When Al-doped, O-deficient tetragonal Hf<sub>0.5</sub>Zr<sub>0.5</sub>O<sub>2</sub> (P42/nmc) with Al on 6.25% of cation sites and compensating vacancies on 1.56% of O sites (clamped to the polar phase's (001) plane at +1% biaxial strain, in its own lowest orientation, one quasi-random Hf15Zr15Al2O63 cell) is calculated with DFT (PBEsol) (remark: not checked against measurements; the tetragonal cell is distorted, and is tetragonal only on average), the average high-frequency dielectric constant ε<sub>∞</sub> is 5.09. When Al(CH<sub>3</sub>)<sub>2</sub>Cl<sub>2</sub>* → Al(CH<sub>3</sub>)<sub>2</sub>Cl* + Cl* on Al/Ni-terminated NiAl(110) is calculated with harmonic transition-state theory on r²SCAN+rVV10//rev-vdW-DF2 (remark: the same calculation in rev-vdW-DF2 missed its lab check on barriers), the log10(k<sub>f</sub>/s⁻¹) at 200 °C is 8.4, the log10(k<sub>f</sub>/s⁻¹) at 300 °C is 9.1, the log10(k<sub>f</sub>/s⁻¹) at 400 °C is 9.6 and the log10 of the reverse rate coefficient in s⁻¹ per surface site at 300 °C, for unit coverages of the reacting species is 7.5. When the aqueous species Ga(NH<sub>2</sub>OH)<sub>2</sub>(H<sub>2</sub>O)<sub>4</sub>³⁺ (octahedral, singlet, ligand bound by 2 O on N, protonated at amine N ×2; ligand, in any protonation state: hydroxylamine) is calculated with ωB97M-V/SMD//B3LYP-D4 with 12 explicit outer waters, the summed IAO partial charge of the outer waters is 0.75 e. When outward hopping of B at the Al termination of RuAl(100) (1.4 B atoms/nm², from its most stable site 2.15 to 4.3 Å deep to that up to 2.15 Å deep) is calculated with RPBE + harmonic transition-state theory on rescaled rev-vdW-DF2 geometries and vibrations (remark: not checked against measurements), the decadic logarithm of the 200 °C rate coefficient in s⁻¹ is 2.1, the decadic logarithm of the 300 °C rate coefficient in s⁻¹ is 4.1 and the decadic logarithm of the 400 °C rate coefficient in s⁻¹ is 5.4. We ran optB88-vdW//rev-vdW-DF2 on W(110) with adsorbed H<sub>2</sub>O (remark: the same calculation in rev-vdW-DF2 missed its lab check) and found that its E<sub>ad</sub> (negative = bound) is -0.72 eV. We ran r²SCAN+rVV10 on Li single atom on a free-standing 1H-WS<sub>2</sub> monolayer with a single O-for-S substitution in the top S layer (where it lands from above) and found that its Q<sub>B</sub>(Li) is 0.92 e, its shortest Li-O distance is 1.86 angstrom and its shortest Li-W distance is 2.83 angstrom. We ran LC-ωPBE-D3(BJ)/SMD//B3LYP-D4 on the conversion of NH<sub>3</sub> and Si(OH)<sub>3</sub>(OSiH<sub>3</sub>) to Si(OH)<sub>3</sub>(NH<sub>2</sub>) and SiH<sub>3</sub>(OH) in an aqueous medium (undissociated molecules at 1 mol/L in pure water, no explicit solvent) (remark: checked against only a few measurements) and found that its ΔG<sub>rxn</sub> at 25 °C is 47.7 kJ mol⁻¹. When an additional N atom in a-Ti<sub>42</sub>Si<sub>8</sub>N<sub>50</sub> (in one cell, at the most stable site, with nearby atoms Ti 2.00, Ti 2.02, Ti 2.05, Ti 2.12 Å away, without zero-point energy) is calculated with PBEsol on rescaled r²SCAN geometries (remark: not checked against measurements; the glass itself settled at a site, which makes this unsure; a most stable site has a host atom moved to another place, and a lower one may have been missed; a learned potential made the glass), the solution energy E<sub>sol</sub> at the lowest-energy site (per atom, referenced to N<sub>2</sub> gas) is -2.14 eV. We ran r²SCAN ΔSCF on r²SCAN+rVV10 geometries on a Ti atom (in Cl3Ti; bonded to 3 Cl, and to 3 Mo of the surface) of the adsorbed product of the step TiCl4 → TiCl3* + Cl* on bare Mo(110) (coverage 0.89 per nm²) (remark: not checked against measurements; the product may have lower forms; less sure for a transition metal in a compound) and found that its XPS chemical shift of Ti 2p3/2 vs. Ti bonded to 4 Cl in TiCl<sub>4</sub>(g) (adsorbate-free surface work function added) is -6.23 eV, its initial-state Ti 2p3/2 CLS vs Ti bonded to 4 Cl in TiCl<sub>4</sub>(g), after adding Φ of the adsorbate-free surface is -2.44 eV and its screening contribution to the Ti 2p3/2 binding energy shift with respect to Ti bound to 4 Cl in gaseous TiCl<sub>4</sub>, with the work function of the adsorbate-free surface added is -3.79 eV. When gaseous Ru(MeCp)2 (name: bis(methylcyclopentadienyl)ruthenium) is calculated with ωB97M-V//ωB97X-D3(BJ) (remark: not checked against measurements), the AIE is 6.92 eV. When an orthorhombic (Pca2_1) Hf<sub>0.5</sub>Zr<sub>0.5</sub>O<sub>2</sub>(111) ferroelectric capacitor with Ru(0001) electrodes at zero bias (6 cation planes thick, ordered alloy, hcp Ru strained to fit the film, abrupt single-domain model, polarization counted from cubic fluorite, with 1/2 O removed and 1/2 N added for each outermost cation at its top interface, polarized away from the top interface) is calculated with PBEsol on r²SCAN+rVV10 geometries (remark: not checked against measurements), the out-of-plane electric field E<sub>film</sub> (negative if opposed to the polarization P) is 2.2 MV/cm. When the reaction in water of the HF<sub>2</sub>⁻ anion with the silicon nitride model compound Si(NH<sub>2</sub>)F<sub>2</sub>-N(SiH<sub>3</sub>)<sub>2</sub> to break the Si–N bond (3 further explicit waters, etchant at 1 mol/L, associative path) is calculated with ωB97M-V/SMD//B3LYP-D4 (remark: this method missed its lab check; probably overstates the barrier, as another protonated group would leave first; ωB97M-V's Si-N barriers are far below those from measured etch rates), the activation free energy at 25 °C (largest rise from the reactants or any earlier minimum, on or off the pathway) is 71.8 kJ mol⁻¹ and the log₁₀(k<sub>TST</sub>/s⁻¹) per bond (25 °C, [etchant] = 1 M) is 0.2. We ran PBEsol ΔSCF on r²SCAN+rVV10 geometries on an O atom (in C4H12NO3Si; bonded to 2 O) of the adsorbed product of the step O-SiMe2(NMe2)* + O3 → O-SiMe(NMe2)(CH2-OOOH)* (earlier: SiMe2(NMe2)2 binds at O-H and loses NMe2 as HNMe2) on silanol-terminated SiO<sub>2</sub> (α-cristobalite, (101) face) with 4.9 single ≡Si–OH sites per nm² (coverage 0.61 per nm²) (remark: its lab check passed, but had no case like this; the product may have lower forms; less sure, as electrons probably drifted into a level that the hole pulls down) and found that its BE(O 1s) relative to E<sub>vac</sub> of the surface prior to adsorption (single-line experimental calibration) is 540.27 eV and its O 1s binding energy shift relative to the substrate peak is 2.32 eV. We ran transition-state theory on r²SCAN+rVV10 with RPBE's prefactor on a single Mo adatom on Co(0001) with 0.25 ML Ta substituted into the top layer (remark: not checked against measurements; the added element's arrangement is assumed) and found that its per-path rate constant for hopping in the lowest-barrier direction at 25 °C is 0.00077 s⁻¹, its per-path rate constant for hopping in the lowest-barrier direction at 100 °C is 1.2 s⁻¹, its per-path rate constant for hopping in the lowest-barrier direction at 250 °C is 5500 s⁻¹ and its per-path rate constant for hopping in the lowest-barrier direction at 400 °C is 580000 s⁻¹. We ran rev-vdW-DF2 on the reaction BN* → B* + N* on Si-terminated tetragonal MoSi2(112) (remark: the surface itself rearranges) and found that its B-N separation at the saddle point for the dissociating bond is 2.14 angstrom, its imaginary frequency of the transition state (magnitude, rigid slab) is 321 cm-1, its net atomic Bader charges summed over the adsorbate in the transition state is -2.72 e and its zero-point energy correction to the forward activation energy is -0.05 eV. We ran RPBE//r²SCAN+rVV10 on the reaction O-H* + AlMe2(OiPr) → O-AlMe(OiPr)* + CH4 (first ligand exchange) on hydroxylated monoclinic HfO2(001), with 7.6 bridging OH per nm² (1.06 nm² cell) (remark: not checked against measurements) and found that its adsorption energy E<sub>ads</sub> of the reactant (negative = exothermic) is -0.73 eV, its E<sub>rxn</sub> (non-interacting reactants to non-interacting products) is -1.35 eV, its ΔE from infinitely separated reactants to infinitely separated products for the best of the sites tested is -2.67 eV, its relative energy of the adsorbed product state before desorption (separated reactants = 0) is -1.27 eV and its energy required to desorb the gaseous product is -0.08 eV. We ran HSE06 hybrid DFT on the Cl–vacancy complex (ClO–VO) in alpha-Al<sub>2</sub>O<sub>3</sub> (charge 0, spin 1/2, about C1 symmetry, nucleus: O with 4 Al at 1.82 to 2.01 Å, 2.62 Å from the atom with the most spin) and found that its ¹⁷O principal hyperfine coupling constant (smallest in magnitude) is -61.0 MHz, its oxygen-17 hyperfine interaction tensor eigenvalue with the middle absolute value is -61.3 MHz, its largest-magnitude principal value of the ¹⁷O hyperfine tensor is -83.8 MHz and its core-polarization contribution to the ¹⁷O isotropic hyperfine coupling constant is 5.05 MHz. When Si at the Σ5 (001) twist grain boundary in fcc Ir (one solute atom per 0.74 nm²) is calculated with r2SCAN meta-GGA (remark: only its sign was checked against measurements), the free-surface minus interface segregation energy per solute atom (Rice-Wang, negative = embrittling), with the most stable site on either fracture surface is -1.26 eV and the change in work of separation per unit area (solute at its most stable site on either fracture surface) is -0.27 J/m2. We ran ωB97M-V/SMD//B3LYP-D4 with no outer waters and a literature proton hydration energy on the formation of [Co(C<sub>6</sub>H<sub>4</sub>O<sub>2</sub>)(OH)(H<sub>2</sub>O)]⁻ from [Co(C<sub>6</sub>H<sub>4</sub>O<sub>2</sub>)(H<sub>2</sub>O)<sub>4</sub>] in aqueous solution with release of 2 H<sub>2</sub>O and one H⁺ (ligand, in any protonation state: catecholate) (remark: this method missed its lab check; the method's mean absolute error on like measurements is 4.1 log units) and found that its dissociation constant (pKa, 25 °C) is 9.2 and its standard Gibbs free energy of reaction at 25 °C is 52.8 kJ mol⁻¹. We ran r2SCAN meta-GGA on an Co atom inserted into amorphous SiOCN containing 11% H (charge +1, mean over cells' lowest sites) (remark: the glass is a bond-switching model) and found that its Q<sub>B</sub>(Co) is 0.71 e and its total magnetic moment is 2 Bohr magnetons. When dissociation of adsorbed O<sub>2</sub> into 2 adsorbed O atoms on Rh(111) at an O precoverage of 9.9 nm⁻² (1.01 nm² cell) is calculated with harmonic transition-state theory on r²SCAN+rVV10//rev-vdW-DF2 (remark: the same calculation in rev-vdW-DF2 missed its lab check on clean surfaces' barriers; the layer rearranges into a higher form than its reference, and a lower one may exist; the search may have missed a lower arrangement of the layer; any barrier to entering the layer is left out; the slab's lower magnetic state isn't used), the log10 γ (reaction probability per gas-phase collision with the surface, no blocking by the layer, 300 °C) is -7.1. When the etch step *Zr + *OH + HF(g) → *Zr-F + H2O(g) (HF turning OH into H2O; once the site has reacted with 1 HF) on bare monoclinic ZrO2(001) (1.07 nm² cell) is calculated with transition-state theory on r²SCAN+rVV10 (remark: not checked against measurements; a barrierless path may exist; a lower path may exist; the products lie above the transition state; the surface is metastable, as it has a lower form), the log10 of the reaction rate per free site (s⁻¹) from the gas at 1 Torr and 600 °C is 4.4, the common logarithm of the elementary-step rate constant in s⁻¹ at 25 °C, referenced to the adsorbed state is 3.5, the common logarithm of the elementary-step rate constant in s⁻¹ at 250 °C, referenced to the adsorbed state is 7.5 and the common logarithm of the elementary-step rate constant in s⁻¹ at 600 °C, referenced to the adsorbed state is 9.7. We ran HSE06 hybrid DFT on S at a substitutional site (SGe) in Ge (net spin 0 μB at charge +2 and 1 μB at charge +1) (remark: such energies were too low in their lab check) and found that its classical (Franck-Condon) emission energy for radiative electron capture at charge +2 is 0.48 eV, its vertical defect-to-conduction-band transition energy, initial charge +1 is 0.53 eV, its vertical emission energy for radiative capture of a hole by the defect in charge state +1 is 0.26 eV and its E<sub>opt</sub> (vertical), hole photoionization to the valence band from charge +2 is 0.31 eV. When the etch step F2(g) → F (on 1 In and 1 O) + F (on 2 In) (F2 breaking its F-F bond) on bare bixbyite In2O3(111) (1.78 nm² cell) is calculated with r²SCAN+rVV10 (remark: not checked against measurements), the adsorption energy E<sub>ads</sub> before reaction (negative = exothermic) is -0.46 eV and the ΔE (separated reactants → product) is -2.99 eV.